| Compound | Space group | System | Method | Remark | Result |
|---|---|---|---|---|---|
| nickel aluminum silicide (Ni4Al3Si) | R-3m, rhombohedral | (11-20) face, slab: large | BEEF-vdW, on RPBE's structures | - | ΔE_ads of Cl* (DFT, BEEF-vdW) -0.97 eV; ΔE_OH* (BEEF-vdW) -0.70 eV; BEEF-vdW adsorption energy of Cl relative to that of OH -0.27 eV |
| Sc-Zn compound ScZn2 | P6/mmm, hexagonal | (11-20) face, slab: large | BEEF-vdW, on RPBE's structures | - | ΔE_ads of Cl* (DFT, BEEF-vdW) -2.59 eV; ΔE_OH* (BEEF-vdW) -2.23 eV; BEEF-vdW adsorption energy of Cl relative to that of OH -0.36 eV |
| Ta-Cu compound TaCu4 | I4/m, tetragonal | (2 3 1) face, slab: large | BEEF-vdW, on RPBE's structures | - | ΔE_ads of Cl* (DFT, BEEF-vdW) -2.01 eV; ΔE_OH* (BEEF-vdW) -1.66 eV; BEEF-vdW adsorption energy of Cl relative to that of OH -0.34 eV |
| As1 Si1 Ti1 | P4/nmm, tetragonal | (0 0 1) face, slab: large | BEEF-vdW, on RPBE's structures | - | ΔE_ads of Cl* (DFT, BEEF-vdW) -0.53 eV |
| Cu-Be compound Cu4Be | C2/m, monoclinic | (0 0 1) face, slab: large | BEEF-vdW, on RPBE's structures | - | ΔE_ads of Cl* (DFT, BEEF-vdW) -1.28 eV; ΔE_OH* (BEEF-vdW) -0.24 eV; BEEF-vdW adsorption energy of Cl relative to that of OH -1.05 eV |
| nickel beryllium silicide (Ni4Be3Si) | R-3m, rhombohedral | (11-20) face, slab: large | BEEF-vdW, on RPBE's structures | - | ΔE_ads of Cl* (DFT, BEEF-vdW) -1.25 eV; ΔE_OH* (BEEF-vdW) -0.85 eV; BEEF-vdW adsorption energy of Cl relative to that of OH -0.39 eV |
| Be-Zn compound BeZn2 | P4/mmm, tetragonal | (1 1 0) face, slab: large | BEEF-vdW, on RPBE's structures | relaxed again to a volume 9% larger than its try's | ΔE_ads of Cl* (DFT, BEEF-vdW) -1.84 eV; ΔE_OH* (BEEF-vdW) -1.55 eV; BEEF-vdW adsorption energy of Cl relative to that of OH -0.28 eV |
| palladium titanium telluride (PdTi4Te8) | P3m1, trigonal | (0001) face, slab: large | BEEF-vdW, on RPBE's structures | - | ΔE_ads of Cl* (DFT, BEEF-vdW) 0.26 eV |